Computed values

Compound  Case  Method  Remark  Result
m-ZrO2(-111) fluorinated to 18.0 F per nm²  ligand transfer F* + SnCl4 → Cl* + SnFCl3, which hands Cl to a top Zr atom (originally bonded to 5 F and 3 O), 1.33 nm² supercell  HSE06-D3(BJ)//r2SCAN+rVV10  not checked against measurements; the ligand ends on another atom; the starting site has a lower form; the surface is metastable, as it has a lower form  overall reaction energy, separated reactants to separated products 0.56 eV; E_des(product) 0.58 eV
In substituting for Ta in amorphous Ta50N32O18  averaged over sites  RPBE on r2SCAN geometries  not checked against measurements; a learned potential made the glass; some hops differ from the host atom's; sites were chosen for an easy hop of the host's atom  binding energy with an adjacent tantalum vacancy, positive when binding is favorable 0.23 eV; ΔEa vs Ta self-diffusion, vacancy hop (barrier difference − binding) -0.93 eV